Calculated properties

Within HISS, the (110) surface of MgFeRhPt in F-43m (6.4 Å film) is found to have a calculated VBM–CBM gap of 0.0 eV.

Within LDA, a Sb dopant on a Te site (SbTe) (next to 1 Hg and 3 Zn) in HgSeTe3Zn3 in No. 156 (1 out of 12) (remark: doubtful: it includes the strain energy of another functional's geometry) is found to have a substitution energy of 1.0 eV.

Within HSE06, a S dopant on a Se site (SSe) in Ba4BrSbSe2 in No. 139 (1 out of 8) (remark: doubtful: it includes the strain energy of another functional's geometry) is found to have a substitution energy of 0.2 eV.

Within r2SCAN+rVV10, Bi3AsSe3O4 in Amm2 (remark: doubtful: it includes the strain energy of another functional's geometry) is found to have an E_f of -0.9 eV atom⁻¹.

Within WC, the InPdZr6(100) surface in No. 139 (11.0 Å thick) is found to have a vacuum work function of 3.2 eV.

Within PBEsol, the AlO6ScY2(11-20) surface in No. 148 (5.5 Å thick) is found to have a calculated lowest direct bandgap of 3.762 eV.

Within r2SCAN+D3(BJ), a neutral F vacancy (site 3 of 4) in KHTeOF4 in P21 (32-atom cell) is found to have a net μ_spin per cell of 1 μB and a max. atomic spin moment ms of 0.161 μB.

Within HISS, a neutral Zn monovacancy (VZn) in Fe4WZn in No. 216 (supercell size: 24 atoms) is found to have a DOS near EF (about ±0.4 eV) of 0.393 states/eV per atom, a spin polarisation of the electronic states near the Fermi level of -20.87 %, a net μ_spin per cell of 33.09 μB and a max. atomic spin moment ms of 2.859 μB.